{"compound": "orthorhombic CaCO3", "space_group": "No. 62", "system": "-1% biaxial strain in the (010) plane", "method": "PET-OMat-S (machine-learned potential)", "E(ε) − E(0) [meV atom⁻¹]": 0.726, "mean biaxial stress (tension positive) [GPa]": -0.931}
{"compound": "tetragonal HgZnSiSe2S2", "space_group": "No. 81", "system": "-1.5% biaxial strain in the (110) plane", "method": "MACE-MPA-0 (machine-learned potential)", "E(ε) − E(0) [meV atom⁻¹]": 2.510, "mean biaxial stress (tension positive) [GPa]": -1.106}
{"compound": "bct Sn", "space_group": "No. 139", "system": "+1.2% biaxial strain in the (110) plane", "method": "PBEsol", "remark": "doubtful", "E(ε) − E(0) [meV atom⁻¹]": 1.425}
{"compound": "Ge3Si3N8", "space_group": "C2", "system": "-0.8% biaxial strain in the (001) plane", "method": "PBEsol", "E(ε) − E(0) [meV atom⁻¹]": 2.076, "mean biaxial stress (tension positive) [GPa]": -3.941}